{"formula": "CH3C(C)C(C)CH(ads) → CH3CC(ads) + CHCC(ads) on Ru(10-11)", "xc": "rev-vdW-DF2", "stretched C–C distance of the dissociating bond in the transition state [Å]": 2.00, "magnitude of the imaginary vibrational wavenumber at the saddle point, slab kept rigid [cm-1]": 512, "net QTAIM charge on the adsorbate in the transition state [e]": -1.41, "ZPE correction to E_a,fwd [eV]": -0.07}
{"formula": "the reaction CH2CH(CH2)O* → CH2CHO* + CH2* on Mo(110)", "xc": "rev-vdW-DF2", "stretched C–C distance of the dissociating bond in the transition state [Å]": 2.01, "magnitude of the imaginary vibrational wavenumber at the saddle point, slab kept rigid [cm-1]": 384, "net QTAIM charge on the adsorbate in the transition state [e]": -1.53, "ZPE correction to E_a,fwd [eV]": -0.08}
{"formula": "the reaction CHCC(O)CHCCC* → CHCC(O)CHC* + C2* on Ir(211)", "xc": "rev-vdW-DF2", "stretched C–C distance of the dissociating bond in the transition state [Å]": 2.03, "magnitude of the imaginary vibrational wavenumber at the saddle point, slab kept rigid [cm-1]": 466, "net QTAIM charge on the adsorbate in the transition state [e]": -1.21, "ZPE correction to E_a,fwd [eV]": -0.10}
{"formula": "the reaction CCHCHCCHCHCHCO* → CHCHCHCCHCHC* + CO* on Rh(211)", "xc": "rev-vdW-DF2", "stretched C–C distance of the dissociating bond in the transition state [Å]": 1.79, "magnitude of the imaginary vibrational wavenumber at the saddle point, slab kept rigid [cm-1]": 393, "net QTAIM charge on the adsorbate in the transition state [e]": -0.89, "ZPE correction to E_a,fwd [eV]": -0.04}